First-principles data

Calculations on Ag3VS4 in #31 with r²SCAN + SOC (remark: The undoped crystal's own electrons and holes change the coefficient by 10 μV/K or more up to 10¹⁸ per cm³ at 600 K and up to 10¹⁹ at 900 K, and the second set's often at heavier doping and lower temperature too. Those values hang on the gap, and on giving electrons and holes the same relaxation time. r2SCAN usually makes a gap too narrow. HSE06 gives these bands a gap of 1.38 eV) yield an intrinsic σ/τ at 600 K of 0.0041 ×10¹⁸ per Ω m s and an intrinsic σ/τ at 900 K of 0.088 ×10¹⁸ per Ω m s. With r²SCAN+rVV10, we obtain for Tl2SiSe3 in #2 (remark: without LO-TO splitting) a highest optical phonon frequency at Γ of 456 1/cm.